Ti2SSeTe2 [P3m1] by DFT-LDA => DOS within ~0.4 eV of E_F 0.531 states/eV per atom
Hf2Mo3Cr [R-3m, #166] by DFT (PBEsol) => DOS within ~0.4 eV of E_F 0.633 states/eV per atom
AgCuZn2 [Pmmn, #59] by DFT (r2SCAN) => DOS within ~0.4 eV of E_F 0.277 states/eV per atom
Ti3NbRu [R3m] by rev-vdW-DF2 => DOS within ~0.4 eV of E_F 1.117 states/eV per atom, energy of mixing ΔE_mix (reference states: Ti4Ru and Nb4Ru, both in space group R-3m) -6.027 meV per atom
Sr2Au2BiSb [P-4m2, #115] by DFT (PBEsol) => DOS within ~0.4 eV of E_F 0.129 states/eV per atom, max. Γ phonon freq. (computed cell) 149.5 cm⁻¹, energy of mixing ΔE_mix (reference states: SrAuBi and SrAuSb, both in space group F-43m) 1.711 meV per atom
Hf3TaTi6Ir2 [R3m, #160] by DFT (r2SCAN) => DOS within ~0.4 eV of E_F 1.091 states/eV per atom, max. Γ phonon freq. (computed cell) 374.8 cm⁻¹, energy of mixing ΔE_mix (reference states: Ta2Ti3Ir and Hf2Ti3Ir, both in space group R-3m) 1.354 meV per atom
WZnAl2 [Fmmm, #69] by DFT (PBEsol) (remark: doubtful: it relaxed to a cell whose proportions differ from the given one's by over 8%) => DOS within ~0.4 eV of E_F 0.104 states/eV per atom
Pt5Sn [C2/m, #12] by DFT (r2SCAN) => DOS within ~0.4 eV of E_F 0.736 states/eV per atom, max. Γ phonon freq. (computed cell) 183.9 cm⁻¹
Y6InAgZn4 [I4/mmm, #139] by hybrid DFT (HSE06) => DOS within ~0.4 eV of E_F 0.597 states/eV per atom, max. Γ phonon freq. (computed cell) 175.6 cm⁻¹
LuScHfC2 [Imm2, #44] by DFT (r2SCAN) => DOS within ~0.4 eV of E_F 0.353 states/eV per atom, max. Γ phonon freq. (computed cell) 626.2 cm⁻¹, energy of mixing ΔE_mix (reference states: Sc2HfC2 and Lu2HfC2, both in space group Immm) 10.16 meV per atom
LaLuScMg3 [I4/mmm] by hybrid DFT (HSE06) => DOS within ~0.4 eV of E_F 0.850 states/eV per atom
Cr2InB2 [Cmmm] by LAK => DOS within ~0.4 eV of E_F 0.718 states/eV per atom
HfTi4S4Se6 [P3m1, #156] by DFT-LDA => DOS within ~0.4 eV of E_F 0.381 states/eV per atom
Fe2As2O7 [C2/m, #12], in the Fe2P2O7 lattice by WC => DOS within ~0.4 eV of E_F 0.520 states/eV per atom, spin polarization near the Fermi level -97.91 %, largest local magnetic moment (spin contribution) 3.490 Bohr magnetons
MoSn3S6Se2 [C2/m, #12] by r2SCAN+SOC => DOS within ~0.4 eV of E_F 0.470 states/eV per atom
Zr4PbGe [Imma, #74] by HISS => DOS within ~0.4 eV of E_F 0.579 states/eV per atom
TiCr2 [Fd-3m] by DFT-LDA => DOS within ~0.4 eV of E_F 0.655 states/eV per atom
Ti4MoWAl6 [C2/m, #12] by HSE12s+SOC => DOS within ~0.4 eV of E_F 0.504 states/eV per atom
δ-Ni2Al3 by PBEsol+SOC => DOS within ~0.4 eV of E_F 0.286 states/eV per atom
Ba2MgCdAu4Zn4 [C2/m, #12] by hybrid DFT (HSE06) => DOS within ~0.4 eV of E_F 0.380 states/eV per atom
SrSi2 [P63/mmc] by r2SCAN+SOC => DOS within ~0.4 eV of E_F 0.264 states/eV per atom
Sn3SiCGe3 [Amm2, #38] by DFT (r2SCAN) => DOS within ~0.4 eV of E_F 0.188 states/eV per atom, max. Γ phonon freq. (computed cell) 495.2 cm⁻¹
Ti3C2Ta [P6_3/mmc, #194] by r2SCAN+SOC => DOS within ~0.4 eV of E_F 0.582 states/eV per atom
CrRh2Sn [I4/mmm, #139] by DFT (PBEsol) => DOS within ~0.4 eV of E_F 0.562 states/eV per atom, largest local magnetic moment (spin contribution) 2.702 Bohr magnetons
CSi3 [Pmmn] by DFT-LDA => DOS within ~0.4 eV of E_F 0.122 states/eV per atom, max. Γ phonon freq. (computed cell) 795.7 cm⁻¹
MoZr3STe7 [P3m1] by DFT (r2SCAN) => DOS within ~0.4 eV of E_F 0.426 states/eV per atom
spinel MgTi2O4 by r2SCAN-L => DOS within ~0.4 eV of E_F 0.622 states/eV per atom
CrMo2Os6Si3 [Immm, #71] by hybrid DFT (HSE06) => DOS within ~0.4 eV of E_F 0.577 states/eV per atom
Li3Y6Al2In [Immm, #71] by vdW-DF2 => DOS within ~0.4 eV of E_F 0.840 states/eV per atom
MoW2Co [Ama2, #40] by PBEsol+SOC => DOS within ~0.4 eV of E_F 1.117 states/eV per atom, largest local magnetic moment (spin contribution) 0.925 Bohr magnetons, max. abs. orbital moment on a single atom 0.126 Bohr magnetons
Zn7Se2Te5 [C2/m] by DFT (r2SCAN) => DOS within ~0.4 eV of E_F 0.178 states/eV per atom
Pt3Pd6TlCd2 [C2/m] by DFT (PBEsol) => DOS within ~0.4 eV of E_F 0.838 states/eV per atom, G_Hill 40.99 GPa, polycrystalline Young's modulus (Hill) 114.5 GPa, max. Γ phonon freq. (computed cell) 200.0 cm⁻¹, ν_H 0.396, longitudinal wave velocity of the polycrystalline aggregate 4.056 km/s